{"formula": "MgZnO2", "sg": "Cm", "xc": "PBE0@PBE", "calculated electronic band gap [eV]": 4.4, "expt.": "Mg0.5Zn0.5O (alloy): band gap 4.5 eV (film, metastable solid solution)"}
{"formula": "cesium hexachlorotungstate(IV)", "case": "(110) surface slab, thickness ~7 Å, I replacing the outermost Cl atoms", "xc": "rev-vdW-DF2", "calculated electronic band gap [eV]": 0.0}
{"formula": "wurtzite GaN", "sg": "P63mc", "xc": "PBE", "length of lattice vector a [Å]": 3.218, "lattice parameter c [Å]": 5.242, "density [g/cc]": 5.916, "mean distance to the closest neighbouring atom [Å]": 1.967, "shortest interatomic distance d_min [Å]": 1.967, "expt.": "a = 3.18, c = 5.16 Å, density 6.108 g/cm³ (hexagonal)"}
{"formula": "bcc Fe", "sg": "Im-3m", "case": "(001) surface, 11.3 Å film", "xc": "PBE", "net spin moment [μB/atom]": 2.5}
{"formula": "GaAlSe3", "sg": "Cc", "xc": "PET-OMat-S (machine-learned potential)", "ΔH_f [eV per atom]": -0.7}
{"formula": "Ga2AlNAs2", "sg": "I-4m2", "xc": "PBEsol", "ΔH_f [eV per atom]": -0.2}
{"formula": "In2GaAsP2", "sg": "P4mm", "xc": "PET-OMAD-S (machine-learned potential)", "ΔH_f [eV per atom]": 0.0}
{"formula": "Ga3AlN2P2", "sg": "Cm", "xc": "r2SCAN+D3(BJ)", "m_h* (harmonic average over directions) [m0]": 0.458}
{"formula": "2H-tungsten disulphide", "sg": "P63/mmc", "case": "two-dimensional crystal, 2 monolayers", "xc": "rev-vdW-DF2", "cleaving energy [J m-2]": 0.4}
{"formula": "Na5Cl4Br", "sg": "R-3m", "case": "neutral Cl-site vacancy (site 1 of 2), 30-atom supercell", "xc": "optB88-vdW", "net magnetic moment of the simulation cell (spin only) [Bohr magnetons]": 1.001, "maximum local spin moment [Bohr magnetons]": 0.017}
{"formula": "SnPtS4", "sg": "C2/m", "case": "two-dimensional crystal, 2 monolayers", "xc": "rev-vdW-DF2", "cleaving energy [J m-2]": 0.3}
{"formula": "LaYNb2O8", "sg": "C2", "xc": "MACE-MPA-0 (machine-learned potential)", "polycrystalline shear modulus in the Voigt-Reuss-Hill approximation [GPa]": 47.63, "Young's modulus (Voigt–Reuss–Hill average) [GPa]": 126.2}
{"formula": "Nb3Au", "sg": "Pm-3n", "case": "Cu substituting for Au, 1 in 8", "xc": "LDA", "remark": "doubtful: it includes the strain energy of another functional's geometry", "substitution energy E_sub [eV]": 0.8}
{"formula": "ScZnInO4", "sg": "R3m", "xc": "SevenNet-l3i5+D3(BJ) (machine-learned potential)", "V/N [Å³/atom]": 13}
{"formula": "Al4TaNb3O16", "sg": "Immm", "xc": "PBE", "m_h* (harmonic average over directions) [m0]": 1.661}
{"formula": "SnSi2O6", "sg": "C2", "xc": "LDA", "calculated largest eigenvalue gap in the neighborhood of the Fermi level [eV]": 3.275, "calculated E_gap (HOMO-LUMO) [eV]": 3.275}